The neutral Ta(Al) defect (next to 6 Al and 6 Ta) in ZrTa3Al2C2 in P3m1, no. 156 (32-atom simulation cell, with respect to the elemental phases) was studied in DFT (PBEsol), where its formation energy E_f equals 1.3 eV.

Within DFT (PBEsol), the neutral Pt(Ru) defect in TaRuPt2 in P4/mmm, no. 123 (32-atom simulation cell, with respect to the elemental phases) is found to have a formation energy E_f of -0.3 eV.

The neutral Vac(N) defect (site 3 of 5) in Ga4Al2N5P in Cm, no. 8 (36-atom simulation cell, with respect to the elemental phases) was studied in DFT (PBEsol), where its formation energy E_f equals 3.9 eV.

Within DFT (PBEsol), the neutral Sc(Au) defect (site 1 of 2) in ScAuO3 in Cmmm, no. 65 (30-atom simulation cell, with respect to the elemental phases) is found to have a formation energy E_f of -8.9 eV.

Within r2SCAN meta-GGA, the neutral Li(i) defect in SnSi11 in C222, no. 21 (48-site supercell, μ_Si at the Si-rich limit) (remark: doubtful) is found to have a formation energy E_f of 0.1 eV.

Within PET-OMat-S (machine-learned potential), a neutral Cu vacancy (6-fold site) in Ca3Cu7Zn2 in C2/m (36-atom cell, from the pure elements) is found to have a formation energy E_f of 1.1 eV.

Within HSE06 hybrid DFT, the neutral Vac(Pd) defect (site 6 of 7) in Pd14ZnAs in Amm2, no. 38 (32-atom simulation cell, with respect to the elemental phases) (remark: doubtful: it includes the strain energy of another functional's geometry) is found to have a formation energy E_f of 1.2 eV.

Within DFT-LDA, the neutral Vac(Ga) defect (site 5 of 8) in Ga8PAs4Sb3 in Cm, no. 8 (32-atom simulation cell, with respect to the elemental phases) (remark: doubtful: it includes the strain energy of another functional's geometry) is found to have a formation energy E_f of 2.4 eV.

A neutral P interstitial in CaMgCu2P2 in P-3m1 (24-atom cell, from the pure elements) was studied in r2SCAN+rVV10, where its formation energy E_f equals 2.1 eV.

Within DFT-LDA, the neutral Vac(Cu) defect (site 2 of 4) in AgCu8In3 in Cm, no. 8 (36-atom simulation cell, with respect to the elemental phases) (remark: doubtful: it includes the strain energy of another functional's geometry) is found to have a formation energy E_f of 1.1 eV.

A neutral C interstitial in Ca2Pt4NiGe3 in P-4m2 (30-atom cell, from the pure elements) was studied in r2SCAN meta-GGA, where its formation energy E_f equals 2.2 eV.

Within r2SCAN meta-GGA, a neutral Mo vacancy in Zr2MoGe6 in C222 (36-atom cell, from the pure elements) is found to have a formation energy E_f of 2.5 eV.

The neutral Vac(Y) defect (site 2 of 3) in yttrium sesquiselenide (Y2Se3) in C2/m, no. 12 (30-site supercell, μ_Se at the Se-rich limit) was studied in DFT (PBEsol), where its formation energy E_f equals 3.2 eV.

Within HSE06 hybrid DFT, the neutral Sc(Pt) defect in BaSc2Pt2 in I4/mmm, no. 139 (25-atom simulation cell, with respect to the elemental phases) (remark: doubtful: it includes the strain energy of another functional's geometry) is found to have a formation energy E_f of 4.3 eV.

Within optB88-vdW, the neutral Zn(Y) defect (next to 2 Se, 3 Te and 1 Zn) in Y8ZnTe4Se3 in R-3m, no. 166 (32-atom simulation cell, with respect to the elemental phases) (remark: doubtful: it includes the strain energy of another functional's geometry) is found to have a formation energy E_f of 2.0 eV.

The neutral Vac(Pd) defect (next to 4 Al and 8 Pd) in MoPd6Al in P4/mmm, no. 123 (32-atom simulation cell, with respect to the elemental phases) was studied in r2SCAN meta-GGA (remark: doubtful: it includes the strain energy of another functional's geometry), where its formation energy E_f equals 1.6 eV.